La2ZrPd9 [P4/mmm], neutral La vacancy, 24-atom cell; DFT (r2SCAN); mean radial shift ⟨Δr⟩ of the defect's first neighbours (negative if inward): -0.070 Å; largest host-atom relaxation distance: 0.144 Å
SnInSbTe4 [R3m], sheet, 2 layers; r2SCAN+rVV10 (remark: doubtful); E_vac − E_VBM: 5.35 eV
Ba3CaNi [R-3m], Al substituting for Ni, 1 in 7; DFT-PBEsol; density of electronic states g(E) within roughly 0.4 eV on either side of the Fermi level: 1.042 states/eV per atom
Sc8As4SbPSe2 [C2/m]; DFT (LDA); density of electronic states g(E) within roughly 0.4 eV on either side of the Fermi level: 0.320 states/eV per atom
CaScSb [P4/nmm], neutral Sb interstitial, 24-atom cell; hybrid DFT (HSE06); density of electronic states g(E) within roughly 0.4 eV on either side of the Fermi level: 0.556 states/eV per atom
ordered In0.75Al0.25As0.25Sb0.75 [P3m1], neutral antisite indium on the antimony sublattice (In_Sb) (site 3 of 3), 32-atom cell; HISS; density of electronic states g(E) within roughly 0.4 eV on either side of the Fermi level: 0.098 states/eV per atom
Ni2SrSi [Pmmn], (100) surface, 4.0 Å film; DFT (r2SCAN); electron work function: 3.31 eV
NiSn4 [P4/nbm]; DFT (r2SCAN) (remark: doubtful: it relaxed to a cell whose proportions differ from the given one's by over 8%); average volume per atom: 23.6 Å³/atom
Ga5PAs4 [I-4m2]; SevenNet-l3i5 (machine-learned potential); formation enthalpy: -0.36 eV atom⁻¹
B4P3As [P3m1], neutral antisite phosphorus on the boron sublattice (P_B) (site 1 of 4), 32-atom cell, from the pure elements; rSCAN (remark: doubtful: it includes the strain energy of another functional's geometry); defect formation enthalpy ΔH_f: 3.51 eV
Hf4Ni3P8 [P-4m2], Zr substituting for Hf (10-fold site), 25% Zr; DFT-PBEsol; density of electronic states g(E) within roughly 0.4 eV on either side of the Fermi level: 0.403 states/eV per atom
CsRu2As2 [I4/mmm], neutral O interstitial, 25-atom cell, from the pure elements; r2SCAN+rVV10; defect formation enthalpy ΔH_f: -2.16 eV
Bi2PdY6 [P-62m]; SOGGA (remark: doubtful: it includes the strain energy of another functional's geometry); formation enthalpy: -0.64 eV atom⁻¹
V6W5Mo [C2/m], Nb substituting for W (site 2 of 3), 1 in 10; DFT (r2SCAN); substitution energy E_sub: 0.36 eV
PdLaGeP [P4/nmm]; DFT (r2SCAN); formation enthalpy: -1.08 eV atom⁻¹
ditantalum silicide [I4/mcm], substitutional iridium impurity at the silicon site (Ir_Si), 1 in 8; DFT (LDA) (remark: doubtful: it includes the strain energy of another functional's geometry); substitution energy E_sub: 0.55 eV
MoKCs2Br4Cl2 [I4/mmm]; DFT (r2SCAN) (remark: doubtful); orientationally averaged effective hole mass (harmonic average): 2.913 m_e
ZnIr3V2 [P4/mmm]; r2SCAN+D3(BJ); density of electronic states g(E) within roughly 0.4 eV on either side of the Fermi level: 0.794 states/eV per atom
Ni3Mg2B [R-3m], neutral boron self-interstitial (B_i), 24-atom cell; hybrid DFT (HSE06); density of electronic states g(E) within roughly 0.4 eV on either side of the Fermi level: 0.270 states/eV per atom
CsCl-type ruthenium aluminide, substitutional lead impurity at the ruthenium site (Pb_Ru), 1 in 16; DFT (r2SCAN); cell parameter a: 3.008 Å; mean distance between the dopant and its 8 nearest neighbours: 2.792 Å; relative change in mean atomic volume: 2.588 %
InCa3N3 [Cmcm]; r2SCAN+rVV10; orientationally averaged effective hole mass (harmonic average): 0.401 m_e
FeCo, (110)-oriented film, about 8 Å thick, with Mn for the outermost Fe; WC; density of electronic states g(E) within roughly 0.2 eV on either side of the Fermi level: 0.810 states/eV per atom; spin polarization near the Fermi level: -6.23 %; largest atomic spin magnetic moment: 3.182 μB
V2TiC2 [Immm], (010) surface, 4.0 Å film; MACE-MPA-0 (machine-learned potential); surface energy γ: 2.64 J m⁻²
SnTa4C2P, (11-20)-oriented film, about 8 Å thick (on the ordered crystal's own axes); DFT-PBEsol; electron work function: 4.22 eV